First-principles data

Crystal  Symmetry  System  Method  Remark  Result
Cd4SSeTe2  P-42m  +6.75% [001]/[100] shear strain  Stillinger-Weber (force field)  -  ΔE vs. the undeformed cell 12.97 meV per atom; σ<sub>shear</sub> 2.053 GPa
BaSr<sub>2</sub>SnO  P4/mmm  -  HSE06  -  calculated E<sub>g</sub> 0.00 eV
MgCN<sub>2</sub>  P6<sub>3</sub>/mmc  P = 3 GPa  HSE06+BSE  -  binding energy E<sub>b</sub> of the lowest-energy direct exciton 1.187 eV; refractive index at λ = 589 nm from the Bethe–Salpeter equation 1.897
Mg<sub>2</sub>HgZn<sub>5</sub>Te<sub>8</sub>  P3m1  -  PBEsol  -  second-order elastic constant C<sub>13</sub> 27.89 GPa; second-order elastic constant C<sub>33</sub> 83.71 GPa; second-order elastic constant C<sub>44</sub> 13.91 GPa; Poisson's ratio ν<sub>H</sub> in the Hill approximation 0.325; v<sub>L</sub> (polycrystal) 3.511 km s⁻¹; speed of sound (shear waves, polycrystal) 1.789 km s⁻¹
FeNiP  P-62m  shear strain of +5.4% between the [11-20] and [0001] directions  r²SCAN  without LO-TO splitting  ω<sub>max</sub>(Γ) 425 cm⁻¹
CeCuOSe  P4/nmm  -  r²SCAN  -  calculated E<sub>g</sub> 0.00 eV
Na<sub>4</sub>BaP<sub>2</sub>  R-3m  with the lattice vectors of Na<sub>4</sub>RaP<sub>2</sub>  TASK  -  calculated E<sub>g</sub>^dir 2.477 eV
TiSnO<sub>4</sub>  I-4m2  -  r²SCANh+SOC  -  calculated E<sub>g</sub> 3.64 eV
CoPdNi<sub>2</sub>N  P4/mmm  -  PBEsol  not the ground state  average volume per atom 10.5 Å³ per atom
NbAuAl  Cmcm  -  LDA  -  density of electronic states g(E) within roughly 0.4 eV on either side of the Fermi level 0.739 states/eV per atom
LaPtI  P-3m1  (0001) in-plane biaxial strain of +2.25%  r²SCAN+D3(BJ)  -  calculated E<sub>g</sub>^dir 1.306 eV
Pt<sub>2</sub>PdSi  Fmmm  with the lattice vectors of Pt<sub>2</sub>PdAl  HSE06  -  density of electronic states g(E) within roughly 0.2 eV on either side of the Fermi level 0.167 states/eV per atom